Compound  Symmetry  System  Functional  Result
Zn$_{4}$Te$_{2}$SSe  #38  under 6 GPa  PBEsol  volume 22 Å³ per atom
BiSbSe3  -  sheet, -1.2% biaxial strain in its plane  PBE  electron affinity 4.9 eV
Sn$_{3}$Se$_{4}$S$_{2}$  -  2D sheet  PBE  electron affinity 5.1 eV
PdAl  Pm-3m  on the lattice of PdIn  r²SCAN  mean distance to the nearest neighbour 2.833 Å; mean distance from the Al site to its 8 nearest neighbours 2.833 Å